Task: estimate the mBEEF result for rhombohedral Pb3ZnSTe3 (R3m, No. 160).
Answer: conduction-band effective mass 0.32 mₑ

Q: What does DFT-HSE06 give for trigonal TiSi2S6 (P-31m, No. 162)?
A: The volume is 17.1 Å3/atom.

Task: estimate the DFT-PBEsol result for monoclinic GaSn (C2/m, No. 12).
Answer: ρ_calc 6.881 g/cm3, mean nearest-neighbour distance 3.032 Å, unit-cell parameter a 5.748 Å, cell length b 3.203 Å, c lattice constant 5.419 Å and conventional-cell β 114.3 °

Task: estimate the DFT-PBEsol result for Ta3ZrW2 (P4/mmm).
Answer: bulk elastic modulus 198 GPa